Calculated properties

PBE+D3(BJ) gives the neutral Te self-interstitial in ZrTe2 (space group P-3m1, no. 164) (Te-rich limit, 27-atom supercell) a formation enthalpy of 3.10 eV.
MACE-MPA-0 (machine-learned potential) gives Nb2O5(010) (space group Pmmn, no. 59) (film 12.9 angstroms in thickness) a surface formation energy of 0.69 J m-2.
DFT-r2SCAN gives a Bi-on-Si substitution in MoSi (space group P213, no. 198) (dopant: Bi, 6.25%) a length of lattice vector a of 4.904 Å, an average nearest-neighbor distance at the 13-coordinate dopant site of 2.912 Å and a relative change in volume per atom of 2.680 %.
DFT (LDA) gives Br substituting for Se (site 2 of 3) in Zr2SSe3 (space group P3m1) (1 in 12) a calculated widest gap in the density of states around EF of 0.233 eV and a calculated gap between the highest occupied and lowest unoccupied levels of 0.000 eV.
DFT-r2SCAN gives a Cl-on-S substitution (site 1 of 6) in HgZnS2 (space group P3m1, no. 156) (site fraction 1/18) a length of lattice vector a of 3.959 Å, a length of lattice vector c of 20.23 Å, an average nearest-neighbor distance at the 4-coordinate dopant site of 2.795 Å and a relative change in volume per atom of 1.193 %.
DFT-PBE gives LaYAl2O6 (space group R32, no. 155) a length of lattice vector a of 5.364 Å and a length of lattice vector c of 13.01 Å.
DFT-PBE gives a Pt-on-Co substitution in B20 CoGe (site fraction 1/16) a calculated gap between the highest occupied and lowest unoccupied levels of 0.000 eV.
DFT-r2SCAN predicts that Ba2SrCaTi4O12 (space group I4/mmm, no. 139) has a V/N of 12.2 Å³/atom.
BLYP predicts that the (10-10) surface of MoN (space group P63/mmc) (12.3 Å film) has an electron work function of 4.27 eV. As measured, MoN (phase not stated) has a work function of 5.33 eV (capacitor top electrode material).
DFT (LDA) gives the (11-20) surface of Al2PAs (space group R3m) (5.9 Å film) a calculated minimum vertical band gap of 0.347 eV.
rev-vdW-DF2 gives a B-on-C substitution (site 4 of 5) in Al4HfZrC5 (space group R3m, no. 160) (site fraction 1/15) a density of states N(E) averaged over approximately EF ± 0.4 eV of 0.210 states/eV per atom.
PBE+D3 gives Cs3RbCl2Br2 (space group I4/mmm) an E_f of -2.06 eV per atom.
DFT-PBEsol gives a Mn-on-W substitution in WRe (space group Cmmm, no. 65) (dopant: Mn, 25%) a length of lattice vector a of 3.074 Å, a b lattice parameter of 4.385 Å, a length of lattice vector c of 4.374 Å, an average nearest-neighbor distance at the 8-coordinate dopant site of 2.675 Å and a relative change in volume per atom of -2.914 %.
optB86b-vdW gives SnSi2Ge3(100) (space group I-4m2, no. 119) (hydrogen-terminated film, 4.0 Å thick) an ionization potential of 4.78 eV.
DFT (LDA) predicts that InGaSb2(010) (space group Cm, no. 8) (film 5.7 angstroms in thickness) (remark: doubtful: it includes the strain energy of another functional's geometry) has a surface formation energy of 0.34 J m-2.
DFT-PBE predicts that TaNb3 (space group Fm-3m, no. 225) has a density of states N(E) averaged over approximately EF ± 0.2 eV of 1.458 states/eV per atom and an average electron speed at the Fermi level of 5.363 10⁵ m/s.
DFT (LDA) predicts that β-Si3N4(0001) (film 7.3 angstroms in thickness) (remark: doubtful: it includes the strain energy of another functional's geometry) has a surface formation energy of 3.06 J m-2. When Si3N4 (phase not stated) is measured, the mean surface energy is 1.8 J/m² (clean powder surface).
optB86b-vdW gives an I-on-Se substitution (site 3 of 3) in In2Ga2Se3Te (space group P3m1, no. 156) (site fraction 1/12) (remark: doubtful: it includes the strain energy of another functional's geometry) a substitutional energy of 0.68 eV.
PET-OMat-S (machine-learned potential) gives VMnN (space group I41md) a wavenumber of the lowest-lying optical phonon at the Brillouin zone centre (negative if imaginary) of 135.3 cm^-1.
HSE03 gives the (111) surface of Cs2SnI6 (space group Fm-3m) (13.3 Å film) a calculated minimum vertical band gap of 0.893 eV.
DFT-PBE gives Bi2FeRuO6 (space group R3, no. 146) a V/N of 12.8 Å³/atom.
HSE06@PBE gives LiGaO2(110) (space group P4/mmm, no. 123) (film 4.2 angstroms in thickness) an electron affinity (EA) of 4.39 eV.
PET-OMAD-S (machine-learned potential) predicts that Si2GeC(010) (space group Cm, no. 8) (film 3.4 angstroms in thickness) has a surface formation energy of 0.78 J m-2.
DFT-PBEsol gives a neutral Bi-on-In antisite in InGa2SbBi2 (space group P3m1) (24-atom cell, from the pure elements) a formation enthalpy of 1.03 eV.